Simulation summary

MnFe3PdPt5 in Pmm2 was studied in r²SCAN (remark: not the ground state), where its formation energy equals -0.4 eV per atom. RuNi7Si8 in Cm was studied in GGA-PBEsol, where its volume equals 12 Å³ per atom. Within HSE, HgV2O6 in Amm2 is found to have a calculated minimum direct band gap of 2.835 eV. Within GGA-PBEsol, La2Ni3MnGe4 in P-4m2 is found to have a compression modulus of 115 GPa.